Computed values

monoclinic Ti7CN6 (No. 12) | DFT-HSE06 | average DOS within approximately ±0.4 eV of the Fermi level 0.317 states/eV per atom
Ag4Al3GaTe8 (P1) | r2SCAN-L (remark: doubtful: it includes the strain energy of another functional's geometry) | energy of mixing ΔE_mix (reference states: AgGaTe2 and AgAlTe2, both in space group P21/c) 0.598 meV atom⁻¹
tetragonal BaAlGeF (No. 129), neutral Cu_{i} defect, relative to the pure elements, supercell of 32 atoms | optB88-vdW (remark: doubtful: it includes the strain energy of another functional's geometry) | defect formation enthalpy ΔH_f 2.0 eV
orthorhombic Mg7Pt2Au2 (No. 44), Li_{Mg} defect (next to 1 Au, 8 Mg and 3 Pt), 4.76% Li doping | optB88-vdW | average DOS within approximately ±0.4 eV of the Fermi level 0.321 states/eV per atom
Ti4Fe (I4/m), (101) surface, 11.0 Å film | DFT (LDA) | average DOS within approximately ±0.2 eV of the Fermi level 1.181 states/eV per atom
orthorhombic Y4CN(1 1 0) surface (No. 74), film thickness 10.0 Å | DFT (LDA) | average DOS within approximately ±0.2 eV of the Fermi level 0.921 states/eV per atom
monoclinic HfZrSe2Te2 (No. 6), ultrathin sheet, 1-layer | HSE06+D3(BJ) (remark: doubtful: this k-mesh is coarse for a metal) | E_vac − E_CBM 4.7 eV
tetragonal CrAu6In (No. 123), Fe_{Cr} defect, 1 out of 4 | DFT-r2SCAN (remark: not the ground state) | cell spin magnetic moment 15.93 μB | maximum atom-resolved spin moment 4.008 μB
Ba4N2HBr (R-3m), (11-20) surface, 10.0 Å film | DFT-r2SCAN | surface formation energy 0.5 J m⁻²
AuGa2, (111) surface slab, thickness ≈ 10 Å, In substituted for the outermost Ga | DFT-PBEsol | mean distance to the closest neighbouring atom 2.661 Å | z_max − z_min of the atomic positions 9.482 Å | nearest-neighbour separation between a substitutional atom and the host film 2.769 Å
tetragonal Cs2K2Mg4Sb3As (No. 107) | DFT-PBEsol | harmonic average of the effective mass of holes over crystal directions 0.498 mₑ | modulus of rigidity (Hill average) 12.36 GPa | isotropic Young's modulus in the Voigt–Reuss–Hill (VRH) scheme 30.80 GPa | maximum phonon frequency at Γ (simulation cell) 280.9 1/cm | energy of mixing ΔE_mix (reference states: CsKMg2Sb2 and CsKMg2As2, both in space group P4mm) 9.329 meV atom⁻¹ | ν_VRH 0.246
rhombohedral Ti4MoC4N (No. 166), neutral N_{i} defect, relative to the pure elements, supercell of 40 atoms | PET-MAD-S 1.6 (machine-learned potential) | defect formation enthalpy ΔH_f 3.1 eV
monoclinic In2MnZr2S6 (No. 12), neutral V_{Zr} defect, periodic cell with 33 atoms | DFT-PBEsol (remark: not the ground state) | cell spin magnetic moment 11 μB | maximum atom-resolved spin moment 3.377 μB
monoclinic RbInP (No. 12) | DFT-PBEsol (remark: doubtful) | CBM effective mass 0.21 mₑ
tetragonal Rh8Sn (No. 139) | r2SCAN+D3(BJ) | calculated energy gap 0.0 eV
monoclinic MnFe2Co3Ni6 (No. 10), neutral Fe_{Co} defect (next to 2 Co, 2 Fe, 2 Mn and 6 Ni), periodic cell with 24 atoms | DFT-HSE06 | maximum atom-resolved spin moment 3.691 μB
tetragonal PtCu (No. 141) | DFT-PBEsol | average DOS within approximately ±0.4 eV of the Fermi level 0.858 states/eV per atom
orthorhombic Y4CoCu3 (No. 25), Fe_{Cu} defect (site 3 of 3), 1 out of 12 | DFT-HSE06 | average DOS within approximately ±0.4 eV of the Fermi level 0.653 states/eV per atom
monoclinic AcHO2 (No. 11) | DFT-r2SCAN | calculated energy gap 3.7 eV
monoclinic Hg2Zn3S5 (No. 8), Au_{Zn} defect (site 3 of 3), 1 out of 9 | DFT-HSE06 | calculated max. energy gap near E_F 1.439 eV | calculated energy gap between occupied and unoccupied states 0.000 eV
tetragonal CaPd4Sn2 (No. 140), Cd_{Pd} defect, 1 out of 16 | r2SCAN+D3(BJ)-ATM | average DOS within approximately ±0.4 eV of the Fermi level 0.391 states/eV per atom
trigonal SrCaZn2Si2(11-20) surface (No. 164), film thickness 4.2 Å | HISS (remark: doubtful: it includes the strain energy of another functional's geometry) | surface formation energy 1.0 J m⁻²
Sr2CoPdN (P4/mmm), Ba substituting for Sr, 1 in 12 | DFT-r2SCAN | average DOS within approximately ±0.4 eV of the Fermi level 0.425 states/eV per atom
trigonal Ca6S2OCl6 (No. 162) | r2SCAN+D3(BJ) | CBM effective mass 0.76 mₑ
Fe2PdNi6, (001) surface slab, thickness t ≈ 7 Å (ordered-cell indices) | DFT-PBEsol | lattice parameter a 3.535 Å | lattice parameter b 7.920 Å | mean distance to the closest neighbouring atom 2.395 Å | z_max − z_min of the atomic positions 6.130 Å
CuTiGe (Pnma) | DFT-HSE06 (remark: doubtful: it includes the strain energy of another functional's geometry) | E_form -0.5 eV atom⁻¹
Hf2Ni2GaBi (I-42d), (100) surface, 8.5 Å film | DFT-PBEsol | calculated energy gap 0.0 eV
Nb4AsP3 (Pm), Se substituting for As (site 2 of 2), 1 in 4 | DFT-r2SCAN | lattice parameter a 6.746 Å | lattice parameter b 3.366 Å | unit cell dimension c 12.02 Å | ⟨d_NN⟩ (dopant site, 6-fold coordination) 2.620 Å | lattice volume change on a per-atom basis -0.016 %
cubic Ti3SnH (No. 221), neutral Sn_{Ti} defect, periodic cell with 35 atoms | DFT-r2SCAN | average DOS within approximately ±0.4 eV of the Fermi level 0.813 states/eV per atom
trigonal TlCdSbBr6(11-20) surface (No. 149), film thickness 7.1 Å | DFT-r2SCAN | surface formation energy 0.1 J m⁻²
monoclinic Sn2Ge2Se3Te (No. 6), Sb_{Te} defect (3-fold site), 1 out of 4 | r2SCAN+rVV10 | lattice parameter a 9.175 Å | lattice parameter b 4.031 Å | unit cell dimension c 11.40 Å | ⟨d_NN⟩ (dopant site, 3-fold coordination) 2.737 Å | lattice volume change on a per-atom basis -1.282 %
alpha-TiAu, Bi_{Ti} defect, 1 out of 16 | DFT-r2SCAN | energy of substitution 1.9 eV